Calculated properties

- cubic perovskite calcium tin oxide (Pm3̄m): HSE06@PBE computed min. direct gap 4.056 eV
- trigonal magnesium arsenide: PET-OMat-S+D3(BJ) (machine-learned potential) compression modulus 59 GPa
- rhombohedral ordered Ge₀.₅Si₂.₅N₄ (R3̄m), 3 GPa: AM05 (remark: doubtful) orientationally averaged effective hole mass (harmonic average) 0.994 m_0
- rhombohedral NaNbS₃ (R3c): SevenNet-0+D3(BJ) (machine-learned potential) second-order elastic constant C11 67.97 GPa, second-order elastic constant C12 47.29 GPa, second-order elastic constant C13 38.04 GPa, second-order elastic constant C33 62.84 GPa, second-order elastic constant C44 -8.36 GPa